First-principles data

We ran PBE on Ti2Al3Si (space group Pm) (remark: doubtful: it includes the strain energy of another functional's geometry) and found that its mixing energy relative to TiSi2 and TiAl2 in the Cmcm structure is 20.78 meV atom⁻¹.